Simulation summary

Q: What does ωB97M-V//ωB97X-D3(BJ) give for gaseous Ir(dmae) (name: (2-dimethylaminoethoxo)iridium) (remark: a ground state's spin is unsure)?
A: The Ir 6s share of the extra electron's orbital in the relaxed anion is 55 %, the Ir 5d share of the extra electron's orbital in the relaxed anion is 9 %, the O 2p share of the extra electron's orbital in the relaxed anion is 7 %, the share of the extra electron's orbital in the relaxed anion that lies outside the free atoms' occupied shells is 21 % and the root-mean-square radius of the extra electron's orbital in the relaxed anion is 2.1 Å.

Task: estimate the ωB97M-V//ωB97X-D3(BJ) result for gaseous IrF2 (name: iridium difluoride).
Answer: Ir 6s share of the extra electron's orbital in the relaxed anion 57 %, Ir 5d share of the extra electron's orbital in the relaxed anion 40 % and root-mean-square radius of the extra electron's orbital in the relaxed anion 1.6 Å